Simulation summary

crystal, space group, case, theory, remark, result, experiment
CuGa2O4, Pmma, -, r2SCAN+U, -, crystallographic density D_x 6.14 g/cm³; E_compound − E_competing phases 32 meV atom⁻¹, "CuGa2O4 (spinel, Fd-3m): density 6.17 g/cm³ (X-ray density)"
TiGa3Si2, "P4/mbm, #127", -, r2SCAN, -, ΔH_f 0.04 eV/atom, -
Sr2TiSiO6, "Fm-3m, #225", -, r2SCAN+rVV10, -, magnetization M 0.00 μB per atom, -
2H-zinc(II) selenide, -, "light: 520, lifetime: 1, gap: G0W0, bands: semilocal", "a photovoltaic cell's simulation (drift-diffusion, with G0W0's gap and AMSET on r2SCAN's bands)", -, η_PV (520 nm laser illumination) 0.00 %, -
bornhardtite (tricobalt tetraselenide), -, "double counting: fixed, bands: r2scan, kelvin: 600", r2SCAN+DMFT at 600 K with no U on the anions and a fixed double counting, -, "proportion of states on the magnetic ions at the poorer edge of the DMFT band gap, defined as 0 if the gap is absent or set by a broad band 0.00 %", -
AlB2-type CrB2, P6/mmm, -, PBEsol, -, crystallographic density D_x 5.45 g/cm³; E_compound − E_competing phases 80 meV atom⁻¹; total DOS at the Fermi energy 0.51 per eV per atom, "density 5.16 g/cm³ (AlB2 type, X-ray)"
AgBS2, "I-42d, #122", -, derived from r2SCAN and from AFQMC on cohesion (with the RPA's size correction), -, cohesive energy density (CED) by auxiliary-field QMC 0.254 eV/Å³, -
MgMnCo3Ge (20-23), "P6_3mc, #186", -, r2SCAN+rVV10, -, surface energy 2.10 J/m2, -
Cs3AgI2 (01-13), "P-3m1, #164", -, r2SCAN, -, work function 2.27 eV, -
MgAgGa3Sb4, "P-43m, #215", -, r2SCAN+rVV10, -, volume per atom 27.7 Å^3/atom, -
S (sulphur), "Pa-3, #205", (100) surface plane, r2SCAN+D4, -, surface energy 0.13 J/m2, -
AuGeP, "P2_1/c, #14", -, r2SCAN+rVV10, -, ΔH_f -0.17 eV/atom, -
Cu2Pd3Se4, P21, -, r2SCAN, -, crystallographic density D_x 7.56 g/cm³; cohesive energy (E_coh) 3.65 eV/atom; total DOS at the Fermi energy 0.098 per eV per atom, "Cu2Pd3Se4 (jagueite, P21/c): density 8.02 g/cm³ (natural, slightly Ag-bearing, X-ray density)"
FeMoO3, "Pnma, #62", -, r2SCAN+U, -, "energy lowering from the trial's own spin structure to the most stable one found, whether collinear or non-collinear 10.4 meV per magnetic atom; stabilisation energy of non-collinear magnetic order at fixed crystal structure 3.5 meV per magnetic atom; ∠(S_i, S_j) for the closest spins that are neither parallel nor antiparallel 120 degrees; E(lowest collinear) − E(noncollinear) 10.4 meV per magnetic atom; stabilisation energy of non-coplanar magnetic order with respect to the lowest-energy planar or collinear order 0.0 meV per magnetic atom; E_FM − E_min (minimum over collinear and non-collinear orders) 235 meV per magnetic atom", -
Y2CuHfO6, "P2_1/c, #14", -, r2SCAN, -, volume per atom 12.1 Å^3/atom, -
Mg2MnVO4, "Pmma, #51", -, r2SCAN+U, -, shear modulus μ 105 GPa; tensile modulus 261 GPa, -
FeCuAsI, "P2_1/m, #11", -, r2SCAN+rVV10, -, maximum local magnetic moment 2.50 Bohr magnetons; saturation magnetization 0.00 T; absolute spin polarisation at the Fermi level 0.00 %; ferromagnetic stabilization energy relative to the lowest competing magnetic order -36 meV per magnetic atom, -
Mg4ScPS4, "I4/m, #87", -, HSE06, -, calculated smallest valence-to-conduction band separation at the same k-point 2.76 eV, -
MnAl2Sn, "Cmcm, #63", -, r2SCAN, -, crystallographic density D_x 5.26 g/cm³; E_compound − E_competing phases 137 meV atom⁻¹; cohesive energy (E_coh) 3.48 eV/atom; total DOS at the Fermi energy 0.39 per eV per atom, -
Lu3RhO6 (11-2), "P2_1/c, #14", -, r2SCAN+rVV10, -, surface energy 1.82 J/m2, -
Ni3Mo8N12, R-3, -, r2SCAN, the magnetic order is undecided, maximum local magnetic moment 1.36 Bohr magnetons; saturation magnetization 0.09 T; absolute spin polarisation at the Fermi level 48 %; ferromagnetic stabilization energy relative to the lowest competing magnetic order -92 meV per magnetic atom, -
BaMn2N2, "P3, #143", -, HSE06, -, calculated smallest valence-to-conduction band separation at the same k-point 0.11 eV, -
ScCoB4, Pbam, -, r2SCAN, -, K_0 235 GPa, -
Fe8S7Cl, "P4mm, #99", -, r2SCAN, -, volume per atom 19.4 Å^3/atom, -